Calculated properties

Q: What does rev-vdW-DF2 give for Hf(N(CH3)2)2(NH3)Cp adsorbed on Hf/N-terminated HfN(100) (remark: the program warned about an electronic state)?
A: The maximum Hf-C bond length within the adsorbate is 2.67 Å and the longest carbon-carbon bond length in the adsorbate is 1.53 Å.